{"compound": "Al4CN2Se", "space_group": "I-42m", "method": "HSE06", "ρ [g/cc]": 3.600, "mean distance to the closest neighbouring atom [Å]": 1.994, "cell parameter a [Å]": 4.772, "lattice constant c [Å]": 9.191, "mean distance d_avg of the 4 nearest atoms from the Se site [Å]": 2.347}
{"compound": "Sn3Te4", "space_group": "P21/c", "method": "rVV10", "incompressibility [GPa]": 31}
{"compound": "Li2Al2SiS6", "space_group": "Cc", "method": "r²SCAN+SOC", "electron band mass [m0]": 0.42}
{"compound": "chalcopyrite CuGaS2", "space_group": "I-42d", "system": "-3% uniaxial strain along [110], other dimensions held", "experiment": "unstrained CuGaS2 (chalcopyrite, I-42d): band gap 2.43 eV (direct)", "method": "HSE06", "calculated Eg^dir [eV]": 2.334, "σ (uniaxial, tension positive) [GPa]": -4.380}
{"compound": "Rh3Al", "space_group": "Pmmn", "method": "r2SCAN", "V/N [Å³ per atom]": 13.7}
{"compound": "C10H24N2NiO6", "space_group": "C2", "method": "HISS", "total magnetic moment per atom [μB/atom]": 0.05}
{"compound": "YTi2N3", "space_group": "I4/mmm", "system": "+1% isotropic strain within the (001) plane", "method": "LDA", "remark": "doubtful: the average over energy may be far from the value at the Fermi level itself, and can even change the other way", "electronic DOS in a window of about ±0.2 eV centered on the Fermi energy [states/eV per atom]": 0.420}
{"compound": "HfVO4", "space_group": "C2/m", "method": "PET-OMat-S (machine-learned potential)", "incompressibility [GPa]": 152}
{"compound": "Ti2HfC", "space_group": "P63/mmc", "method": "HSE06", "lowest q = 0 optical phonon frequency ν_opt (minus sign if imaginary) [1/cm]": 35.78}
{"compound": "CsReCl6", "space_group": "R-3m", "system": "at 3 GPa", "method": "PBEsol", "total magnetic moment per atom [μB/atom]": 0.25}
{"compound": "TaW2Mo13", "space_group": "P4/mmm", "method": "r²SCAN+SOC", "V/N [Å³ per atom]": 15.8}
{"compound": "BaSrSbCl", "space_group": "R3m", "method": "HSE06", "calculated bandgap [eV]": 1.65}
{"compound": "La4RhAg2In", "space_group": "R-3m", "method": "PBEsol", "electronic DOS in a window of about ±0.2 eV centered on the Fermi energy [states/eV per atom]": 0.739}
{"compound": "IrNO2F6", "space_group": "Cmmm", "method": "rev-vdW-DF2", "E_f [eV/atom]": -1.15}
{"compound": "MnPt3Ni12", "space_group": "P4/mmm", "method": "PBEsol", "V/N [Å³ per atom]": 11.5}
{"compound": "Zr2FeCo", "space_group": "P4/mmm", "method": "LDA", "electronic DOS in a window of about ±0.2 eV centered on the Fermi energy [states/eV per atom]": 0.896, "mean magnitude of the group velocity on the Fermi surface [10⁵ m/s]": 3.156, "spin polarisation of the electronic states near the Fermi level [%]": 18.29, "maximum local spin moment [μB]": 0.561}